Computed values

crystal, space group, case, theory, remark, surface energy [J/m2]
Ta7Nb (100) surface, I4/mmm, 9.3 Å thin film, DFT-r2SCAN, -, 2.5
La3ZnIn2 (101) surface, P4/mmm, 10.8 Å thin film, DFT-HSE06, doubtful: it includes the strain energy of another functional's geometry, 1.1
AgCu4Zn5 (110) surface, P4/mmm, 4.0 Å thin film, DFT-HSE06, doubtful: it includes the strain energy of another functional's geometry, 1.1
Ba6Mg5Ag, Cmmm, "(010) surface, 9.0 Å film", r2SCAN+SOC, doubtful: it includes the strain energy of another functional's geometry, 0.5
Hf2NbCN2 (100) surface, I4mm, 9.5 Å thin film, DFT-PBEsol, -, 3.1
Cu8P (100) surface, I4/mmm, 3.8 Å thin film, DFT-r2SCAN, -, 1.7
BaZn (11-20) surface, P63/mmc, 11.5 Å thin film, DFT-HSE06, doubtful: it includes the strain energy of another functional's geometry, 0.5
In3Se2S2 (001) surface, C2/m, 13.3 Å thin film, DFT-PBEsol, -, 0.3
Mg5HfAg4 (110) surface, P4/mmm, 4.5 Å thin film, DFT-r2SCAN, -, 1.0
MgLuAlO4, R3m, "(11-20) surface, 5.0 Å film", HISS, doubtful: it includes the strain energy of another functional's geometry, 1.4
Ag7Al (100) surface, I4/mmm, 6.1 Å thin film, DFT-r2SCAN, -, 1.0
Ni2MnGa (100) surface, I4/mmm, 3.7 Å thin film, DFT-r2SCAN, doubtful: it includes the strain energy of another functional's geometry, 1.8
TiV5 (100) surface, Cmmm, 10.8 Å thin film, DFT-PBEsol, -, 2.5
TaV2Ru (110) surface, F-43m, 4.3 Å thin film, PET-OMat-S (machine-learned potential), -, 2.4
AgCu5, P4/mmm, "(110) surface, 7.5 Å film", DFT-HSE06, doubtful: it includes the strain energy of another functional's geometry, 1.2
LaCuNiGe2 (100) surface, P4/nmm, 8.4 Å thin film, r2SCAN+rVV10, -, 1.6
Ti3W4 (0001) surface, R-3m, 19.0 Å thin film, HSE12s, doubtful: it includes the strain energy of another functional's geometry, 3.5
CaYPt2 (110) surface, P4/mmm, 4.9 Å thin film, vdW-DF-C09, doubtful: it includes the strain energy of another functional's geometry, 1.3
Y4RuCu3, P4/mmm, "(110) surface, 12.0 Å film", DFT-r2SCAN, -, 1.3
WNiSi (001) surface, Pnma, 13.9 Å thin film, DFT-PBEsol, -, 2.9
rubidium bisulfide (RbHS), P21/m, "(010) slab, 20.2 Å thin film", HSE12s, doubtful: it includes the strain energy of another functional's geometry, 0.2
VNi3 (10-10) surface, P63/mmc, 8.5 Å thin film, DFT-HSE06, doubtful: it includes the strain energy of another functional's geometry, 2.5
BaCuSnSb, Cmcm, "(001) surface, 12.0 Å film", DFT-r2SCAN, -, 0.5
RhAu8, I4/mmm, "(001) surface, 8.1 Å film", N12, doubtful: it includes the strain energy of another functional's geometry, 1.2
GeSiCSn, Pmm2, "(010) surface, 13.2 Å film", r2SCAN+D3(BJ), -, 1.3
In2Ga2AlN5, C2, "(100) surface, 14.8 Å film", DFT-r2SCAN, -, 3.0
YbTl3, Pm-3m, "(111) surface, 8.2 Å film", HSEsol, doubtful: it includes the strain energy of another functional's geometry, 0.6
Nb2VSe4 (010) surface, C2/m, 6.9 Å thin film, DFT-HSE06, not the ground state; doubtful: it includes the strain energy of another functional's geometry, 0.8
InGaS2Se (010) surface, Cm, 5.7 Å thin film, PET-OMat-S+D3(BJ) (machine-learned potential), -, 0.6
CaNi2P4 (100) surface, Fddd, 3.8 Å thin film, DFT (LDA), doubtful: it includes the strain energy of another functional's geometry, 1.1
KLuO2 (11-20) surface, P63/mmc, 6.7 Å thin film, DFT-HSE06, -, 1.0
YTiGe (100) surface, I4/mmm, 8.0 Å thin film, DFT-PBEsol, -, 1.7